Computed values

crystal & space group & case & theory & result \\
\hline
KAgHgS₂ & C2/m & biaxially strained by +1.5% in the (010) plane & r²SCAN & E(ε) − E(0) 1.099 meV atom⁻¹; mean biaxial stress (tension positive) 0.469 GPa \\
ZnCdHg₄S₂Se₄ & Cm & +4.5% (100) biaxial strain, out-of-plane dimension fixed & vdW-DF2 & E(ε) − E(0) 28.75 meV atom⁻¹; mean biaxial stress (tension positive) 3.059 GPa \\
stannite Cu₂CdSiTe₄ & - & biaxially strained by -4.5% in the (100) plane & r²SCAN & E(ε) − E(0) 25.59 meV atom⁻¹; mean biaxial stress (tension positive) -3.332 GPa \\
L21 Co₂FeSi & - & under +5.4% shear between [001] and [110] & MACE-MPA-0 (machine-learned potential) & E(ε) − E(0) 15.35 meV atom⁻¹; tangential stress 8.230 GPa \\
LiBa₄Bi₃O₁₂ & Im-3m & -2% strain applied along the [111] axis & r²SCAN & E(ε) − E(0) 3.251 meV atom⁻¹; uniaxial stress (tension positive) -3.242 GPa \\
orthorhombic SrCuO₂ & - & [001] axis strained by -3.6%, remaining dimensions unchanged & CHGNet 0.3.0 (machine-learned potential) & E(ε) − E(0) 10.31 meV atom⁻¹; uniaxial stress (tension positive) -7.030 GPa \\
La₄Ti₃O₁₂ & R-3 & biaxially strained by -1% in the (11-20) plane & PET-MAD-S 1.6+D3(BJ) (machine-learned potential) & E(ε) − E(0) 2.147 meV atom⁻¹; mean biaxial stress (tension positive) -2.958 GPa \\
WMo₂S₂Te₄ & P3m1 & [11-20] axis strained by +2%, remaining dimensions unchanged & vdW-DF2 & E(ε) − E(0) 3.404 meV atom⁻¹; uniaxial stress (tension positive) 2.144 GPa \\